DFT results

r2SCAN meta-GGA run on trigonal Ta₃V₆C₆O [P3̄1m, No. 162], spin polarisation off finished: average volume per atom = 10.6 A^3/atom
an optimally tuned hybrid (PBE-based) run on Ti2Sn3O10 [Cmm2] finished: tuned amount of Fock exchange in the short range = 22.3 %, quadratic spread of the Wannier function used to tune the functional = 1.03 Å²
r2SCAN meta-GGA run on BaCaTi2O6 [I4mm] finished: magnetic moment = 0.00 μ_B/atom
r2SCANh run on Mg15PdS16 [I4/mmm], no spin finished: enthalpy of formation = -1.59 eV/atom
r2SCAN meta-GGA run on orthorhombic CuMnZrS₄ [Imma, No. 74] finished: K0 = 82 GPa
B3LYP run on monoclinic PbTi₂O₆ [C2/m, No. 12] finished: average volume per atom = 12.3 A^3/atom
DD-RSH-CAM with spin-orbit coupling run on cubic RhSbTe [P2₁3, No. 198] finished: calculated bandgap = 0.53 eV
r2SCAN meta-GGA run on rhombohedral BiInSe₃ [R3m, No. 160] finished: shear modulus of elasticity = 9 GPa, Young's modulus E = 25 GPa
r2SCAN+rVV10 run on Nd4O4S3 [Amm2] (remark: 4f moments left out) finished: magnetic moment = 0.00 μ_B/atom
DFT (PBEsol) run on (113)-oriented monoclinic Hf₃NiGe₃ surface [C2/m, No. 12], spin polarisation off finished: surface energy per unit area = 1.77 J/m2
r2SCAN+rVV10 run on hexagonal La₃MnGaSe₇ [P6₃, No. 173] finished: K0 = 54 GPa
r2SCAN+rVV10 run on (100)-oriented monoclinic CuGe₂As₃ surface [Cc, No. 9] finished: surface energy per unit area = 0.89 J/m2
the study of a defect (r2SCAN+rVV10, against HSE06's band edges, with one trapped carrier's self-interaction removed) run on MgCdTe2 [P-4m2], Au on Mg's site finished: E_f(defect) at EF = (EV + EC)/2 for the most favorable chemical potentials = 0.72 eV
r2SCAN meta-GGA run on BaPb2Bi2 [R-3m] (remark: without spin-orbit coupling) finished: calculated bandgap = 0.00 eV
r2SCAN meta-GGA run on hexagonal Y₆FeBi₂ [P6̄2m, No. 189] finished: density ρ = 6.52 g cm⁻³, energy relative to competing phases = 8 meV per atom, cohesive energy per atom = 4.28 eV/atom, total density of states (TDOS) at EF = 0.62 per eV per atom
r2SCAN meta-GGA run on (101)-oriented monoclinic RhGaGe surface [P2₁/m, No. 11] finished: workfunction = 4.33 eV
r2SCAN+rVV10 run on (100)-oriented tetragonal Al₂TeSe₄ surface [I4/m, No. 87] finished: surface energy per unit area = 0.35 J/m2
r2SCAN+U run on triclinic Zn₁₅CoV₁₆O₄₈ [P1, No. 1] finished: density ρ = 5.13 g cm⁻³, energy relative to competing phases = 19 meV per atom
r2SCAN meta-GGA run on Dy2Er3S7 [C2/m] finished: average volume per atom = 22.3 A^3/atom
r2SCAN meta-GGA run on ErCu4Be [R3m] finished: density ρ = 8.98 g cm⁻³, energy relative to competing phases = 20 meV per atom, total density of states (TDOS) at EF = 0.39 per eV per atom
r2SCAN meta-GGA run on UZr3N4 [P2/c], interstitial H finished: binding energy Eb of one inserted H atom = -0.86 eV, partial atomic volume of a single added H atom = 3.6 Å³, change in total magnetic moment of the cell on adding one H atom = 0.08 μB
r2SCANh run on triclinic BiIn₂₄Al₇N₃₂ [P1, No. 1] finished: average volume per atom = 14.3 A^3/atom
r2SCAN meta-GGA run on CuScSe2 [C2/m], neutral Se vacancy, Se-rich finished: formation enthalpy = 3.42 eV
HSE06 (on a learned potential's structures, which DFT didn't relax again where its forces were small, with any size correction from that potential's own relaxations, and in HSE06's lattice) run on orthorhombic GaOF [Cmmm, No. 65], ion: Na, by: interstitial, directions: 1 finished: HSE06 migration barrier of interstitial Na along the lowest-energy path = 0.338 eV
r2SCAN+rVV10 run on hexagonal Hf₄Bi₃Te [P6̄m2, No. 187] finished: density ρ = 11.79 g cm⁻³, energy relative to competing phases = 147 meV per atom, cohesive energy per atom = 4.88 eV/atom, total density of states (TDOS) at EF = 0.69 per eV per atom
r2SCAN+U run on orthorhombic WMoO₄ [Cmmm, No. 65] finished: energy cost of O₂ loss = 6.28 eV per molecule, weight fraction released as O₂ in the first step = 11.6 %
r2SCAN meta-GGA run on orthorhombic Cu₂PSe₃ [Imm2, No. 44] finished: shear modulus of elasticity = 28 GPa, Young's modulus E = 73 GPa
r2SCAN, against HSE06's band edges run on ferroelectric orthorhombic zirconium oxide, Fe substitutional on Zr finished: donor transition level below the conduction band minimum = 4.23 eV, EA − EV = 1.40 eV, distance of the deepest charge transition level from the closer band edge = 1.92 eV
r2SCAN meta-GGA run on orthorhombic TiGeSi [Cmcm, No. 63] finished: γ (most stable face and termination) = 1.16 J/m2
r2SCAN meta-GGA run on tetragonal ZnIn₂SnN₄ [I4̄2m, No. 121] finished: average volume per atom = 14.5 A^3/atom
RPBE run on (010)-oriented triclinic Fe₁₃Ge₂ surface [P1̄, No. 2] finished: DFT-RPBE adsorption energy E_ads of H = -0.50 eV, DFT-RPBE adsorption energy E_ads of N = -0.65 eV, difference in energy of adsorption (H minus N) at the GGA-RPBE level = 0.147 eV
r2SCAN meta-GGA run on (100)-oriented orthorhombic TmAuAl₂ surface [Cmcm, No. 63] finished: workfunction = 4.18 eV